Formula  Symmetry  Case  Functional  Result
Cu3Au-type Pt3Pb  -  fixed Pt3Sn cell  DFT (PBEsol)  B0 263 GPa
monoclinic GeSiN2O  Cc, monoclinic  at a pressure of 6 GPa  DFT (PBE)  a 9.044 Å; lattice constant b 5.537 Å; lattice constant c 4.957 Å; ρ_calc 3.873 g/cm³; avg. NN distance rNN 1.706 Å; minimum first-shell distance around Si 1.642 Å